Q: What does PBE give for C54-TiSi2 (under biaxial strain of +2% in the (001) plane, other dimensions fixed)?
A: The average nearest-neighbour interatomic distance is 2.556 angstrom, the d_min(Si–first shell) is 2.549 angstrom and the d_max from Si to its first coordination shell is 2.853 angstrom.

Q: What does PBEsol give for CuFe (#187) (using the NiFe cell parameters)?
A: The average nearest-neighbour interatomic distance is 2.473 angstrom and the average Cu-site bond length (12 nearest neighbors) is 2.477 angstrom.

Q: What does PBE give for a sheet of CdSnO2?
A: The average nearest-neighbour interatomic distance is 2.232 angstrom, the separation of the outermost nuclei along the surface normal is 1.742 angstrom, the a is 4.163 angstrom and the average Cd-site bond length (4 nearest neighbors) is 2.204 angstrom.

Task: estimate the PBEsol result for Hg2AsBr (#156) (using the Cd2AsBr cell parameters).
Answer: average nearest-neighbour interatomic distance 2.633 angstrom and first-shell ⟨d⟩ at the Hg site 2.707 angstrom

Q: What does PBEsol give for AuPb4 (#68) ([100]–[001] shear strain: +3.6%)?
A: The average nearest-neighbour interatomic distance is 2.931 angstrom, the d_min(Au–first shell) is 2.915 angstrom and the d_max from Au to its first coordination shell is 3.023 angstrom.

Q: What does PBE+D3(BJ) give for ice VIII (H2O) (I41/amd) (+3.6% shear strain between [110] and [001])?
A: The average nearest-neighbour interatomic distance is 0.990 angstrom, the d_min(H–first shell) is 0.989 angstrom and the d_max from H to its first coordination shell is 0.993 angstrom.

Task: estimate the r²SCAN result for Cd4Te3Se (#215) (using the Hg4Te3Se cell parameters).
Answer: average nearest-neighbour interatomic distance 2.759 angstrom and average Cd-site bond length (4 nearest neighbors) 2.809 angstrom

Q: What does PBEsol give for IrRhCo2 (#166) ([0001]–[1-100] shear strain: +2.25%)?
A: The average nearest-neighbour interatomic distance is 2.544 angstrom, the d_min(Rh–first shell) is 2.540 angstrom and the d_max from Rh to its first coordination shell is 2.620 angstrom.